DFT results

IrO2(110)/YPtSb(110); r2SCAN+rVV10 (remark: this method failed a lab check: work of separation); ideal work of separation (W_sep): 2.89 J m⁻²
CaMgC2O6(10-14)/AgI(111)B; r2SCAN+rVV10; ideal work of separation (W_sep): 0.292 J m⁻²; minimum distance across the interface d_min: 2.14 Å; dipole-induced potential shift at the interface: -0.987 eV